NiIn2 (100) in #70, 7.9 Å thick
functional: PET-OMat-S (machine-learned potential)
surface energy σ: 0.68 J/m²